First-principles data

MnAu₅ in Amm2, orthorhombic / PET-OMat-S (machine-learned potential) (remark: not the ground state) / frequency of the lowest Γ-point optical mode (negative values denote imaginary frequencies) 41.68 cm^-1
Cu₂NiSn in P4/mmm, tetragonal, -1.5% uniaxial strain along [110] / HSE06 / frequency of the lowest Γ-point optical mode (negative values denote imaginary frequencies) 117.8 cm^-1
HfCo₄Ge₃ in I4/mmm, tetragonal / GGA-PBEsol / frequency of the lowest Γ-point optical mode (negative values denote imaginary frequencies) 94.55 cm^-1
TiFe₂Sn in P4/mmm, tetragonal / rVV10 / frequency of the lowest Γ-point optical mode (negative values denote imaginary frequencies) 147.1 cm^-1